Computed values

When rhombohedral Co1 Fe3 Si4 in #146 (ε_biax = +2.4% in the (0001) plane) is calculated with PBEsol, the volume per atom is 11.0 Å³/atom.